Al3PSb2 (space group I-4m2) by PBEsol => single-crystal elastic constant C33 89.99 GPa, single-crystal elastic constant C44 40.63 GPa, Poisson's ratio from the Hill-averaged bulk and shear moduli 0.278, Vickers hardness predicted by an empirical model 4.906 GPa, vL (polycrystal) 5.292 km s⁻¹, polycrystalline shear wave velocity 2.935 km s⁻¹
SrMg2Sb2 (space group #164) by r2SCAN => CBM effective mass 0.31 m0
RuPtAgGa (space group #216) by PBEsol => Debye characteristic temperature from elastic data 258.2 K
O3-NaCoO2 (space group R-3m), +0.5% biaxial strain in the (0001) plane by mBJ => CBM effective mass 1.86 m0
NbWMo (space group #107) by PBEsol => intrinsic resistivity at 300 K 3.8 μΩ·cm
alpha-Zr by PBEsol => phonon-limited basal-plane resistivity at 300 K 53.49 μΩ·cm, phonon-limited electrical resistivity ρc at 300 K 44.05 μΩ·cm, electronic mean free path at T = 300 K 3.080 nm [expt.: resistivity = 40 μΩ cm (hcp, 293 K), resistivity = 40 μΩ cm (α hcp)]
GaBP2 (space group #115), biaxially strained by +1% in the (001) plane by PBEsol => cell volume per atom 15.7 Å^3/atom
NaInO2 (space group #166), biaxially strained by +2.4% in the (0001) plane by AM05 => energy difference ΔE with respect to the unstrained lattice 11.02 meV atom⁻¹, mean in-plane stress (negative in compression) 5.865 GPa